Calculated properties

- ordered Mg₀.₅Zn₀.₅Pd in I4/mmm, neutral interstitial N atom, 32 atoms per supercell, pure elements as reference: r2SCAN+SOC E_f 1.79 eV
- Pd₇MgAs₂Te₂ in I4/mmm, neutral As-on-Pd antisite (12-fold site), 24 atoms per supercell, pure elements as reference: HSE06 (remark: doubtful: it includes the strain energy of another functional's geometry) E_f 0.54 eV
- Cu₂Zr₂P₃ in P1̄, neutral P-on-Cu antisite (4-fold site), 28 atoms per supercell, pure elements as reference: MACE-MPA-0 (machine-learned potential) E_f 1.67 eV
- WAl₃Sc₃O₁₂ in R3, neutral Al vacancy, 38 atoms per supercell, pure elements as reference: HSE06 (remark: doubtful: it includes the strain energy of another functional's geometry) E_f 9.99 eV
- Sn₂AuPd₃Sb₆ in R3̄, neutral Pd-on-Sn antisite, 24 atoms per supercell, pure elements as reference: HSE06 (remark: doubtful: it includes the strain energy of another functional's geometry) E_f 0.10 eV
- MoTaCN in P3m1, neutral Mo vacancy (site 2 of 2), 32 atoms per supercell, pure elements as reference: PBEsol E_f 4.02 eV
- In₂Ni₆N in P4/mmm, neutral Ni vacancy (12-fold site), 36 atoms per supercell, pure elements as reference: HSE06 (remark: doubtful: it includes the strain energy of another functional's geometry) E_f 0.67 eV
- Rb2CaCdF6 in Fm-3m, neutral Ca interstitial, 40-atom cell, from the pure elements: PBEsol E_f 3.08 eV
- CdK₄Br₆ in R3̄c, neutral interstitial Cu atom, 44 atoms per supercell, pure elements as reference: PBEsol E_f 2.79 eV
- chalcocyanite (CuSO₄), neutral Cu self-interstitial, 48 atoms per supercell, pure elements as reference: r2SCAN (remark: not the ground state) E_f 0.67 eV
- LaSr₂NaS₄ in P2/m, neutral Sr vacancy (site 1 of 2), 32 atoms per supercell, pure elements as reference: PBEsol E_f 7.01 eV
- SrPd4Ag in F-43m, neutral Sr vacancy, 24-atom cell, from the pure elements: r2SCAN (remark: doubtful) E_f 4.03 eV
- In₂ZnAg₉ in P4/mmm, neutral Ag self-interstitial, 24 atoms per supercell, pure elements as reference: PBEsol E_f 3.26 eV
- In₃Sc₃Y₂N₈ in Cmm2, neutral N vacancy (next to 1 In, 3 Sc and 2 Y), 32 atoms per supercell, pure elements as reference: r2SCAN E_f 3.76 eV
- Zn₃Cd₂Mg₃O₈ in Cm, neutral Mg vacancy (site 1 of 3), 32 atoms per supercell, pure elements as reference: LDA (remark: doubtful: it includes the strain energy of another functional's geometry) E_f 8.78 eV
- GaAuZr₄ in P4/mcc, neutral Ga self-interstitial, 24 atoms per supercell, pure elements as reference: vdW-DF-C09 (remark: doubtful: it includes the strain energy of another functional's geometry) E_f 0.91 eV